First-principles data

Q: What does r2SCAN+U give for Ta4Mn2Zn3O16 (space group P1)?
A: The C44 is 21.6 GPa, the C55 is 40.1 GPa, the C66 is 66.8 GPa, the C14 is 12.0 GPa, the C15 is 0.6 GPa and the C16 is -17.7 GPa.

Task: estimate the r2SCAN+rVV10 result for SnAl4Te7 (space group Pmn2_1).
Answer: C11 42.8 GPa, C12 14.9 GPa, C13 6.8 GPa, C22 41.2 GPa, C23 4.5 GPa and C33 56.6 GPa

Task: estimate the r2SCAN meta-GGA result for Rh2Mn4As3 (space group Amm2).
Answer: C11 158 GPa, C12 86.9 GPa, C13 67.0 GPa, C22 216 GPa, C23 85.8 GPa and C33 172 GPa

Task: estimate the r2SCAN meta-GGA result for monoclinic AlNbO4 (space group C2/m).
Answer: C11 278 GPa, C12 124 GPa, C13 155 GPa, C22 302 GPa, C23 105 GPa and C33 263 GPa